{"compound": "monoclinic hafnium(IV) oxide", "system": "Co in an interstitial position, charge 0, spin 1/2, about C1 symmetry, nucleus: Hf with 7 O at 2.04 to 2.25 Å, 4.88 Å from the atom with the most spin", "method": "HSE06", "remark": "hardly checked against measurements for such a metal; the orbital term is left out, and may be large; the isotropic part lacks core polarization", "principal ¹⁷⁷Hf hyperfine value (smallest in size) [MHz]": -15.3, "principal ¹⁷⁷Hf hyperfine value (middle in size) [MHz]": -16.2, "principal ¹⁷⁷Hf hyperfine value (largest in size) [MHz]": -17.4}
{"compound": "O⁻ + LaBr dissociation channel of isolated LaOBr⁻", "method": "ωB97M-V//ωB97X-D3(BJ)", "remark": "not checked against measurements; a ground state's spin is unsure; spin-contaminated", "dissociation energy at 0 K [eV]": 7.14}